Calculated properties

When ordered GaTe0.75Se0.25 (space group P-3m1) (P-3m1 order with 17% unlike pairs) is calculated with PBE+D3(BJ), the formation energy is -0.35 eV/atom.
When HCoSe2 (space group Cmcm) is calculated with AM05 (remark: doubtful: it includes the strain energy of another functional's geometry), the formation energy is -0.14 eV/atom.
When ZrTi2N3 (space group P-3m1) (P3m1 order with 17% unlike pairs) is calculated with GGA-PBEsol, the formation energy is -1.92 eV/atom.
When ordered Hf0.5Ti0.5S2 (space group P2/m) is calculated with PBE+D3(BJ), the formation energy is -1.53 eV/atom.
When ordered Ge0.5Sn0.5O (space group P4mm) is calculated with LDA, the formation energy is -1.43 eV/atom.
We ran MACE-MPA-0 (machine-learned potential) on NbTiO4 (space group I-4m2) and found that its formation energy is -2.90 eV/atom.
When Co2NiSi6 (space group P-3m1) is calculated with WC (remark: doubtful: it includes the strain energy of another functional's geometry), the formation energy is -0.53 eV/atom.
When Li3Ag3H5Br (space group P3m1) is calculated with LDA, the formation energy is -0.26 eV/atom.
We ran GGA-PBEsol on ordered Ge0.625Sn0.375 (space group Pm) and found that its formation energy is 0.05 eV/atom.
When Li2Cd2NP (space group R3m) is calculated with SevenNet-0 (machine-learned potential), the formation energy is -0.15 eV/atom.
We ran rev-vdW-DF2 on MoSeTe (space group P-6m2) and found that its formation energy is -0.44 eV/atom.
We ran PBE+U on Sr3VRu2O9 (space group P63/mmc) and found that its formation energy is -2.45 eV/atom.
When a two-dimensional crystal of BiSbTe3 is calculated with GGA-PBE, the formation energy is -0.17 eV/atom.
When V4P (space group Pm-3m) is calculated with GGA-PBEsol (remark: doubtful), the formation energy is 0.39 eV/atom.
When V2WMoTe8 (space group P3m1) is calculated with rev-vdW-DF2, the formation energy is -0.22 eV/atom.
We ran GGA-PBE on ordered Hf0.25Ti0.75O2 (space group P2/m) (remark: doubtful: it includes the strain energy of another functional's geometry) and found that its formation energy is -3.13 eV/atom.
We ran revPBE on CoAg (space group P-6m2) and found that its formation energy is 0.43 eV/atom.
We ran GGA-PBEsol on Na4Cr4PAs3 (space group Pmm2) and found that its formation energy is -0.22 eV/atom.
We ran LAK on Pb3HfTi2O9 (space group P4/mmm) (remark: doubtful: it includes the strain energy of another functional's geometry) and found that its formation energy is -2.72 eV/atom.
We ran LDA on SnSSe (space group C2) (C2 order) (remark: doubtful: it includes the strain energy of another functional's geometry) and found that its formation energy is -0.29 eV/atom.
When CaSc2Si2 (space group P4mm) is calculated with PET-OMAD-S (machine-learned potential), the formation energy is -0.26 eV/atom.
We ran r²SCAN on InAlNSb (space group P3m1) and found that its formation energy is -0.09 eV/atom.
When CdHg3Zn2O6 (space group P3m1) is calculated with GGA-PBEsol, the formation energy is -0.73 eV/atom.
We ran r²SCAN on PtCo3Ge2Si2 (space group Pm) and found that its formation energy is -0.33 eV/atom.